Sr2Sn(Se4)(OH)6·6H2O (space group P-1), holes by HSE06 with spin–orbit coupling => S (600 K, doping 1e+18 cm⁻³) 708 μV K⁻¹, S (600 K, doping 1e+19 cm⁻³) 510 μV K⁻¹, S (600 K, doping 1e+20 cm⁻³) 312 μV K⁻¹, S (600 K, doping 1e+21 cm⁻³) 116 μV K⁻¹